- Cu3Ni3Li2 (R-3m), 2 + 2 superlattice: DFT-PBEsol average volume per atom 10.9 Å3/atom
- Zn2SSe (I-42d): RS-DDH calculated band gap Eg 2.73 eV